Within DFT (LDA), Sc2SeTe2 (R3m) is found to have an elastic constant C13 of 18.28 GPa, an elastic constant C33 of 55.47 GPa, an elastic constant C44 of 16.09 GPa and a Poisson's ratio (Hill average) of 0.250.

Within DFT-r2SCAN, C4Ta5Ti3 (P3m1) (-1% (0001) biaxial strain) is found to have a density of states within about 0.4 eV of the Fermi level of 0.585 states/eV per atom, an energy relative to the unstrained cell of 4.206 meV/atom and a mean in-plane stress, positive in tension of -5.153 GPa.

paraelectric LiNbO3 (R-3c) (at 8 GPa) was studied in DFT-PBE, where its mean electron effective mass equals 0.59 electron masses.

Nb2Mo2SSe7 (P3m1) (+1.6% uniaxial strain along [1-100], other dimensions held) was studied in PBE+D3(BJ), where its energy relative to the unstrained cell equals 2.416 meV/atom and its uniaxial stress, positive in tension equals 2.581 GPa.

SrZrO3 (Cmcm) (-2.25% biaxial strain in the (001) plane) was studied in DFT-PBEsol, where its longest distance from Sr to its first shell of neighbours equals 2.991 Å and its strain normal to the (001) plane equals 1.917 %.

Tm3Gd2Rh4Pd2 (Pbam) was studied in PBE+U, where its lattice constant a equals 7.371 Å, its lattice constant b equals 16.89 Å and its lattice constant c equals 3.587 Å.

Within DFT-PBEsol, BaPt5 (P6/mmm) (+1% (11-20) biaxial strain, out-of-plane dimension fixed) is found to have a mean distance to the nearest neighbour of 2.782 Å, a shortest distance from Ba to its first shell of neighbours of 3.203 Å and a longest distance from Ba to its first shell of neighbours of 3.532 Å.

A sheet of CuBr (on the lattice of CuI) was studied in GFN1-xTB (tight binding), where its mean electron effective mass equals 0.63 electron masses.

AgGaMg2S4 (Pmn21) was studied in DFT-PBEsol, where its volume equals 21.8 Å³ per atom.

Al5Au4Zn3 (P-42m) was studied in DFT-PBE, where its density equals 8.265 g/cm³, its mean distance to the nearest neighbour equals 2.615 Å, its lattice constant a equals 6.124 Å, its lattice constant c equals 5.994 Å and its mean distance from the Zn site to its first shell of neighbours equals 2.797 Å.

Within DFT-PBE, a two-dimensional crystal of Bi2PbTe4 is found to have a mean electron effective mass of 0.10 electron masses.

N4Zr3 (I-43d) was studied in PBE0, where its computed band gap equals 3.28 eV. Measurements on N4Zr3 (cubic (c-N4Zr3), I-43d) find a band gap of 1.6 eV.